Simulation summary

r2SCAN0 predicts that magnetoplumbite-type Al12CaO19 (remark: without LO-TO splitting) has a highest-frequency Γ mode without LO–TO splitting of 920 cm-1.